Simulation summary

La4O4BrClI2 [I4mm] was studied in DFT (r2SCAN) (remark: doubtful: it relaxed to a cell whose proportions differ from the given one's by over 8%), where its cell volume per atom equals 24.2 Å^3/atom. Within HSE12s, CuAg2GeS4 [I-4] (lattice parameters set to Ag2CuSiS4 values) is found to have a computed band-gap energy of 0.00 eV. Within DFT-PBEsol, Sb2InGaS6 [R3] is found to have a hole effective mass mh* harmonically averaged over directions of 0.600 m0 and a highest Γ-point phonon frequency of the simulation cell of 310.8 cm⁻¹. Within DFT (r2SCAN), CuNb3 [Cmmm] is found to have a ρ(300 K) of 21.0 micro-ohm cm. Within DFT (r2SCAN), bixbyite Al2O3 [Ia-3] is found to have a lowest zone-center optical phonon frequency (negative if imaginary) of 246.6 cm⁻¹. Within r2SCAN+D3(BJ), HfV2MoO6 [R3] (remark: doubtful) is found to have a max. atomic spin moment ms of 2.003 Bohr magnetons. Ta2Zn3O8 [Cmce] was studied in hybrid DFT (HSE06), where its highest Γ-point phonon frequency of the simulation cell equals 889.0 cm⁻¹. Within DFT-PBEsol, In2NaCsSi2 [P4mm] is found to have a lowest zone-center optical phonon frequency (negative if imaginary) of 44.31 cm⁻¹. Within r2SCAN+SOC, Ba2ScO3 [Immm] is found to have a density of states within about 0.2 eV of the Fermi energy of 0.122 states/eV per atom. Within hybrid DFT (HSE06), Sc2YLa3Se3S3 [Cm] is found to have a computed band-gap energy of 0.00 eV. Within optB86b-vdW, Zn3HgCd2Te6 [P3m1] is found to have a cell volume per atom of 32.0 Å^3/atom. PdNb2Si2 [Immm] (uniaxially strained by -0.75% along [100]) was studied in HSE12s, where its cell volume per atom equals 15.0 Å^3/atom. Within PBEsol+D3(BJ), Ca3Sr2Ba [P4/mmm] is found to have a formation energy of 0.02 eV atom⁻¹. BaEu4Na [P4/mmm] was studied in PET-OMat-S (machine-learned potential), where its lowest zone-center optical phonon frequency (negative if imaginary) equals 26.35 cm⁻¹. Sn5SSe3Te [R3m] was studied in hybrid DFT (HSE06), where its computed band-gap energy equals 0.32 eV. Within SevenNet-0 (machine-learned potential), TiHfN2 [I41/amd] is found to have a formation energy of -1.80 eV atom⁻¹.